Task: estimate the rSCAN result for CHfNTi [R3m, rhombohedral] (uniaxial [11-20] strain of +1%, laterally clamped).
Answer: density of states N(E) averaged over approximately E_F ± 0.2 eV 0.301 states/eV per atom and Fermi velocity averaged over the Fermi surface 6.598 10⁵ m/s

Task: estimate the PBEsol result for CaRuO3 (calcium ruthenium trioxide) [I4/mcm, tetragonal] (using the SrRuO3 cell parameters).
Answer: density of states N(E) averaged over approximately E_F ± 0.4 eV 0.600 states/eV per atom, spin polarization near the Fermi level -25.13 % and largest on-site spin moment 1.145 Bohr magnetons